Computed values

Cd2GeSiAs4 [No. 82]; PET-OMAD-S (machine-learned potential); bulk modulus B: 61 GPa